DFT results

With PBE0-D3(BJ), we obtain for the gas-phase reaction TeH(NEtMe) → TeH + NEtMe an interatomic distance from tellurium to the nitrogen atom of the leaving ligand in the reactant of 2.022 angstrom, an overall Wiberg-Mayer bond order between the leaving ligand and the rest of the complex of 0.92, a compliance-based force constant of the bond that breaks of 245 N/m, an atoms-in-molecules (AIM) charge on the leaving ligand in the reactant of -0.41 e and an electronic dissociation energy with fragments kept at their geometries in the reactant of 199 kJ/mol.
With PBE0-D3(BJ), we obtain for the gas-phase reaction TeH(hmds) → TeH + hmds (hmds: bis(trimethylsilyl)amido) an interatomic distance from tellurium to the nitrogen atom of the leaving ligand in the reactant of 2.028 angstrom, an overall Wiberg-Mayer bond order between the leaving ligand and the rest of the complex of 0.91, a compliance-based force constant of the bond that breaks of 277 N/m, an atoms-in-molecules (AIM) charge on the leaving ligand in the reactant of -0.44 e and an electronic dissociation energy with fragments kept at their geometries in the reactant of 265 kJ/mol.